Computed values

With DFT-r2SCAN, we obtain for an As dangling bond (backed by two Ga and one Al) with added OH near the interface of Al2O3 on As-terminated GaAs(001) (1.0 Å into the GaAs from interface 2, the lower As-terminated (001) face of GaAs against Al2O3) (remark: one site in one model; the passivant also bonds to other atoms; this method missed its lab check) a O-H bond length (charge state 0) of 0.995 Å, a harmonic O-H stretch wavenumber (charge state 0) of 3095 cm-1, an anharmonic O-H stretch wavenumber (charge state 0) of 2692 cm-1, a harmonic O-D stretch wavenumber (charge state 0) of 2253 cm-1 and an anharmonic O-D stretch wavenumber (charge state 0) of 2045 cm-1. With DFT-r2SCAN, we obtain for a Ge dangling bond (backed by two Si and one Ge) with added OH near the interface of SiO2 on relaxed Si0.5Ge0.5(001) (0.5 Å into the Si0.5Ge0.5 from interface 2) (remark: one site in one model; this method missed its lab check) a O-H bond length (charge state 0) of 0.964 Å, a harmonic O-H stretch wavenumber (charge state 0) of 3782 cm-1, an anharmonic O-H stretch wavenumber (charge state 0) of 3611 cm-1, a harmonic O-D stretch wavenumber (charge state 0) of 2753 cm-1 and an anharmonic O-D stretch wavenumber (charge state 0) of 2662 cm-1.